Simulation summary

According to LDA, the (010) surface plane of Ca2AlSi [Amm2] (19.9 Å film) has a workfunction of 3.3 eV.
At the LDA level, the (010) surface plane of AuCu4 [Immm] (5.3 Å film) shows a workfunction of 4.6 eV.
At the r2SCAN level, the (001) surface of TaV2N [C2/m] (11.2 Å film) (remark: doubtful) shows a workfunction of 3.7 eV.
At the HSE06 level, a (10-11) slab of Mg8Ag6Sn (about 13 Å thick (on the ordered crystal's own axes), with Li for the outermost Ag) shows a workfunction of 3.6 eV.
At the vdW-DF2 level, the (0001) surface plane of β-Pu2O3 (11.7 Å film) (remark: doubtful) shows a workfunction of 3.7 eV.
At the PBEsol level, the (010) surface plane of Hf2PtGe2 [C2/m] (6.1 Å film) shows a workfunction of 4.5 eV.
According to r2SCAN, the (10-10) surface plane of FeCo3Ni8 [P-31m] (7.4 Å film) has a workfunction of 4.3 eV.
At the PBEsol level, the (010) surface plane of Ti4MoBi [C2/m] (5.1 Å film) shows a workfunction of 3.6 eV.